First-principles data

At the transition-state theory on HSE06-D3(BJ)//r2SCAN+rVV10 level, the reaction N-H* + AlMe2(OiPr) → N-AlMe2* + iPrOH (first ligand exchange) on (0001) face of β-Si3N4 bearing 6.0 NH2 and 6.0 NH per 100 Å² (1.50 nm² surface cell) (remark: r2SCAN+rVV10 missed its lab check on barriers; the products lie above the transition state) shows a decadic logarithm of the unimolecular rate constant (s⁻¹) for reaction of the adsorbed complex at 100 °C of -0.8, a decadic logarithm of the unimolecular rate constant (s⁻¹) for reaction of the adsorbed complex at 200 °C of 2.1, a decadic logarithm of the unimolecular rate constant (s⁻¹) for reaction of the adsorbed complex at 300 °C of 4.0 and a decadic logarithm of the unimolecular rate constant (s⁻¹) for reaction of the adsorbed complex at 400 °C of 5.3.
At the r2SCAN-D4/SMD//B3LYP-D4 with 12 explicit outer waters level, the reaction [Co(C2H4NO2)(H2O)4]⁺(aq) ⇌ [Co(C2H4NO2)(OH)(H2O)3](aq) + H⁺(aq) (ligand, in any protonation state: glycinate) (remark: the same calculation in ωB97M-V/SMD missed its lab check; the method's mean absolute error on like measurements is 2.6 log units) shows a pK_a at 25 °C of 6.3.
At the HSE06-D3(BJ)//r2SCAN+rVV10 level, the reaction [C4H12NSi]* + Ru(EtCp)2 → EtCp* + [C4H12NSi]Ru(EtCp)* (Ru(EtCp)2 = bis(ethylcyclopentadienyl)ruthenium) at a full inhibitor layer of bis(dimethylamino)dimethylsilane (bound by SiMe2(NMe2)2 + H* → SiC4H12N* + C2H7N; 2.3 per nm²) on hydroxylated ZrO2(-111) in the monoclinic phase, with 4.5 bridging OH/nm² (1.33 nm² surface unit cell) (remark: not checked against measurements; from a constrained structure, not a true saddle; the reference layer relaxed to a lower form) shows an energy of the transition state with respect to the separated reactants of 5.20 eV and a surface reaction barrier starting from the adsorbed state of 5.85 eV.
At the optB88-vdW//rev-vdW-DF2 level, AlH3(N(CH3)3) adsorbed on Al-terminated θ-CuAl2(001) precovered with 21.9 Cu per nm² (1.46 nm² surface supercell) (remark: the same calculation in rev-vdW-DF2 missed its lab check on clean surfaces; the surface itself rearranges; the layer rearranges into a lower form than its reference; an adsorbed state may be short-lived; it may split as it lands; the layer has a lower arrangement that the search missed; the layer is metastable) shows a surface binding energy of the adsorbate, E_b (negative if bound) of -2.43 eV and a shift in adsorption energy vs. the clean surface (positive if weaker) of -0.71 eV.
At the RPBE//rev-vdW-DF2 level, HI adsorbed on Mo(110) precovered with 6.2 I per nm² (1.12 nm² cell) (remark: the same calculation in rev-vdW-DF2 missed its lab check on clean surfaces) shows a surface binding energy of the adsorbate, E_b (negative if bound) of 0.63 eV.
According to r2SCAN, Sb_Ge in diamond-cubic Ge (Fd-3m) (using measured cell parameters, net charge +1) has a Ge Bader charge (mean of 4 atoms, 2.6 Å from defect centre) of 0.00 e, a Ge Bader charge (mean of 9 atoms, 4.0 Å from defect centre) of 0.01 e and a Ge Bader charge (mean of 2 atoms, 4.1 Å from defect centre) of 0.01 e.
At the PBE0-D3(BJ)//ωB97X-D3(BJ) level, the gas-phase dissociative ionization e⁻ + SrBr2 → SrBr⁺ + Br + 2 e⁻ (remark: not checked against measurements) shows a thermochemical reaction threshold ΔE(0 K) of 9.85 eV.
At the r2SCAN level, Cl substituting for Si at the coincidence interface of C54 TiSi2(001) with Si-terminated 3C-SiC(111) (substituting on the most open Si site, one solute atom per 0.59 nm², matched at 3:7 surface cells, rotated by 10.7°, SiC strained by 1.6% and 1%, with a the shortest axis and c the longest) (remark: not checked against measurements; an idealized interface, with no sites tried inside the SiC) shows a ΔE_seg from a substitutional site in bulk TiSi2 (negative = attractive) of -0.74 eV.
At the LDA level, rs-AlN with 50 cation% Ga (zero stress, one Al24Ga24N48 special quasirandom structure (SQS)) (remark: the same calculation in HSE06 missed its lab check) shows a calculated E_gap (counting any defect levels) of 2.0 eV.
According to optB88-vdW//r2SCAN+rVV10, the reaction [C2H3O2]* + MoCl5 → Cl* + [C2H3O2]MoCl4* at a full inhibitor layer of acetic acid (bound by AcOH → C2H3O2* + ½ H2; 7.2 per nm²), less one molecule per cell, on bare Pt(111) (1.67 nm² cell) (remark: not checked against measurements) has an energy of the transition state with respect to the separated reactants of -0.61 eV.
At the PBEsol ΔSCF on r2SCAN+rVV10 geometries level, an F atom (bonded to 2 W of the surface) of reacted MoF6 (split into F4Mo (on W) and 2 × F (on W)) on clean W(110) surface (θ = 0.88 nm⁻²) (remark: not checked against measurements; other products may be lower) shows a F 1s BE shift (after adding the work function of the surface without adsorbates, reference: F attached to Mo in MoF6 vapor) of -3.70 eV.
At the HSE06 level, C49-TiSi2 (remark: not checked against measurements) shows a ballistic conductance per unit area across the (001) plane of 0.366 ×10¹⁵ S/m², a ballistic conductance per unit area across the (100) plane of 0.349 ×10¹⁵ S/m², a ballistic conductance per unit area across the (010) plane of 0.207 ×10¹⁵ S/m², a ballistic conductance per unit area across the (110) plane of 0.343 ×10¹⁵ S/m², a ballistic conductance per unit area across the (101) plane of 0.370 ×10¹⁵ S/m² and a ballistic conductance per unit area across the (011) plane of 0.359 ×10¹⁵ S/m².
According to r2SCAN, the (H_i–N_S) defect complex in 2H-MoS2 (P63/mmc) (2H polytype, at the measured lattice, charge 0, C3v symmetry, local vibrational mode: the 3rd highest of 5) has a harmonic vibrational wavenumber of 611 cm-1, a harmonic vibrational frequency of the deuterated defect (H → D) of 593 cm-1 and a harmonic frequency ω with nitrogen-15 substituted for the defect's nitrogen-14 atom of 594 cm-1.
At the optB88-vdW//PBE0-D3(BJ) level, the gas-phase reaction AlH2(CH2CHCH2) → AlH + CH3CHCH2 (remark: the same calculation in ωB97M-V missed its lab check) shows a ΔH_rxn at 298 K of 132.7 kJ mol⁻¹.
At the scalar-relativistic r2SCAN level, the isolated neutral F–Bi diatomic system (projectile: F, target: Bi at rest, energy: lab frame, scattering: classical, potential: repulsive part, state: lowest found) (remark: not checked against measurements) shows a nuclear contribution to the stopping cross section at 109 eV of 59.3 eV Å², a nuclear contribution to the stopping cross section at 327 eV of 109 eV Å², a nuclear contribution to the stopping cross section at 1091 eV of 185 eV Å² and a nuclear contribution to the stopping cross section at 3273 eV of 271 eV Å².
At the harmonic transition-state theory on rev-vdW-DF2 level, the reaction TaCl5* + H* → TaCl4* + HCl* on Al-terminated Al3Ta(110) (remark: this method missed its lab check on barriers; only an estimate, as no saddle converged) shows a log10 of the site-normalized forward rate constant in s⁻¹ at unit coverages, 200 °C of 3.8, a log10 of the site-normalized forward rate constant in s⁻¹ at unit coverages, 300 °C of 5.3 and a log10 of the site-normalized forward rate constant in s⁻¹ at unit coverages, 400 °C of 6.3.
According to r2SCAN, Er-doped wurtzite GaN with Er on 41.7% of cation sites (fully relaxed, single Ga28Er20N48 SQS, single domain) (remark: not checked against measurements) has a C11 of 224 GPa, a C12 of 121 GPa, a C13 of 117 GPa, a C33 of 192 GPa and a C44 of 61 GPa.
At the r2SCAN-D4//ωB97X-D3(BJ) level, an intermediate complex in the ligand exchange WOCl4 + AlH3 → WH(O)Cl3 + AlH2Cl in the gas phase (singlet state, old and new bonds both present) (remark: not checked against measurements) shows a ΔH_298 with respect to the isolated reactants of -98.2 kJ mol⁻¹.
According to HISS + transition-state theory with r2SCAN prefactors, V_O defect in amorphous In2O3 (N = 180 atoms, sample 1) (remark: a learned potential made the glass; not checked against measurements; corrected for the glass's own relaxation; a lower path may be missing) has a log₁₀(D / cm² s⁻¹) in charge state +2 at 100 °C of -13.9, a log₁₀(D / cm² s⁻¹) in charge state +2 at 200 °C of -11.1, a log₁₀(D / cm² s⁻¹) in charge state +2 at 300 °C of -9.4 and a log₁₀(D / cm² s⁻¹) in charge state +2 at 400 °C of -8.2.
According to B2GP-PLYP-D3(BJ)//ωB97X-D3(BJ), gaseous GaMe2Cl (name: chlorodimethylgallium) (remark: not checked against measurements) has a first adiabatic ionization energy of 9.36 eV, an adiabatic electron affinity E_ea of 0.39 eV and a first VDE of the corresponding monoanion of 1.42 eV.
According to RPBE, L12 NbZn3 (remark: not checked against measurements) has a λ of 0.180, a transport e-ph coupling strength λ_tr of 0.217 and a logarithmically averaged phonon energy ħω_log of 17.5 meV.
According to transition-state theory on r2SCAN+rVV10, the reaction AsH3(g) → AsH2* + H* (dissociative adsorption) at the two atoms of one dimer (bare Si and bare Si) on adsorbate-free Si(001)-(2×1) strained biaxially by +1.5% in the surface plane (surface cell area 2.44 nm²) (remark: this method missed its lab check on barriers) has a log10 of the reaction rate per free site in s⁻¹ from the gas at 1 Torr and 800 °C of 4.4, a log10 of the reaction rate per free site in s⁻¹ from the gas at 1 Torr and 1000 °C of 4.2, a log k (base 10, s⁻¹) referenced to the adsorbed state, T = 400 °C of 9.0, a log k (base 10, s⁻¹) referenced to the adsorbed state, T = 600 °C of 9.9, a log k (base 10, s⁻¹) referenced to the adsorbed state, T = 800 °C of 10.4 and a log k (base 10, s⁻¹) referenced to the adsorbed state, T = 1000 °C of 10.8.
At the BEEF-vdW on rev-vdW-DF2 geometries level, an ordered monolayer of the carboxylic acid C13H26O2 (R-COOH → RCOO* + ½ H2, R = dodecyl) on bare Cu(111) surface (remark: not checked against measurements; a small difference, which magnifies errors) shows a reaction energy per additional molecule as coverage goes from 3.64 to 4.55 nm⁻² (negative if favourable) of -1.2 eV and a reaction energy per additional molecule as coverage goes from 4.55 to 5.21 nm⁻² (negative if favourable) of -0.3 eV.
At the B3LYP-D4/C-PCM level, the second transition state in the aqueous cleavage of the Si-Si bond of SiH2(OH)-Si(SiH3)(GeH3)2 (a cluster model of SiGe) by HF2⁻ (3 further explicit waters, etchant at 1 mol/L, associative path; at this point: Si-Si breaks) shows a r(Si–Si_leaving) of 2.681 Å and an imaginary frequency magnitude of 68 cm-1.
According to harmonic transition-state theory on rev-vdW-DF2, the reaction Co(PF3)4* → Co(PF3)3* + PF3* on Co/Si-terminated CoSi(100) (remark: this method missed its lab check on barriers; the path may rise further; only an estimate, as no saddle converged) has a lg(k_fwd/s⁻¹) at 200 °C of 8.8, a lg(k_fwd/s⁻¹) at 300 °C of 9.2, a lg(k_fwd/s⁻¹) at 400 °C of 9.5 and a log10 of the backward rate constant in site⁻¹ s⁻¹ at 300 °C and unit coverages of -12.1.
According to r2SCAN+rVV10, the initially bare (0001) surface of α-Al2O3 after O → 2 Cl exchange at 7.3 O sites per nm² (surface unit cell of 1.37 nm²) (remark: a rebuilt layer, which a real surface needn't reach) has a modification-induced vacuum level shift, measured against the potential deep inside the slab of 3.76 eV.
According to rev-vdW-DF2 on r2SCAN+rVV10 geometries, the reaction Ga-O + H2O → Ga-OH + H-O of one molecule with one Ga-O bond in a-Ga2O3 (search over bonds of this kind, lowest result) (remark: the same calculation in r2SCAN+rVV10 missed its lab check on reaction energies; a learned potential made the glass; the search is unsure in glasses with a metal; the attacked bond doesn't fully break) has a ΔE_r with respect to the isolated gas molecule and the empty glass host (exothermic if < 0) of -1.10 eV.
According to RPBE//rev-vdW-DF2, the reaction WO2Cl2* → WOCl2* + O* on Si-terminated tetragonal WSi2(112) (remark: an earlier saddle may be higher; it probably has a faster way to split) has an E_TS − E_IS, with the adsorbed reactant as initial state of 1.17 eV and an E_a,app (from the gas-phase reactant) of -0.28 eV.
At the r2SCAN level, a free-standing 1.41 nm thick (10-10) film of Ru (P63/mmc) (12 atomic layers, both faces Ru-terminated and cut 0.78 Å above the next layer) (remark: not checked against measurements; magnetic here, unlike the bulk, perhaps spuriously) shows an excess energy with respect to bulk at 0 K of 0.383 eV/atom and an excess energy normalized by the nominal surface area at 0 K of 3.19 J m⁻².
According to PBE0-D3(BJ), gaseous Ti(NMe2)3(OEt) has a Ti-N internuclear separation (center-ligand) of 1.891 Å, a Ti-O internuclear separation (center-ligand) of 1.810 Å, an intrinsic atomic orbital charge on the central Ti of 1.35 e and a Bader partial charge on the Ti centre of 2.16 e.
At the transition-state theory on HSE06-D3(BJ)//r2SCAN+rVV10 level, H2O adsorbed on a full inhibitor layer of trimethoxy(propyl)silane (bound by Si(nPr)(OMe)3 + H* → SiC5H13O2* + CH4O; 2.5 per nm²) on a-HfO2 with an OH site density of 6.7 sites/nm² (1.19 nm² surface unit cell) (remark: r2SCAN+rVV10 missed its lab check on layers' densities and losses; one patch of a glass that a learned potential made) shows an Arrhenius activation energy E_a,des for desorption of the intact molecule, T = 250 °C of 0.47 eV, a base-10 logarithm of the rate constant for desorption of the intact molecule in s⁻¹ at 150 °C of 10.5, a base-10 logarithm of the rate constant for desorption of the intact molecule in s⁻¹ at 250 °C of 11.6, a base-10 logarithm of the rate constant for desorption of the intact molecule in s⁻¹ at 350 °C of 12.3 and a base-10 logarithm of the rate constant for desorption of the intact molecule in s⁻¹ at 450 °C of 12.8.
According to ωB97M-V/SMD//B3LYP-D4, the third transition state in the aqueous cleavage of the Si-Si bond of Si(SiH3)(SnH3)(OH)-SiH3 (a cluster model of SiGeSn) by F⁻ (3 further explicit waters, etchant at 1 mol/L, associative path; at this point: H transfer) has an IAO charge on the central Si atom of 1.04 e and a charge of the departing Si atom in the intrinsic atomic orbital basis of -0.09 e.